First-principles data

Compound  System  Functional  Remark  Solute segregation energy to the energetically preferred site from a substitutional site in bulk NiAl (negative if bound) [eV]
substitutional Ru at the Al site of the Σ5 (310)[001] symmetric tilt grain boundary in CsCl-type NiAl  one segregated atom for every 0.78 nm² of boundary  r²SCAN  not checked against measurements  -0.65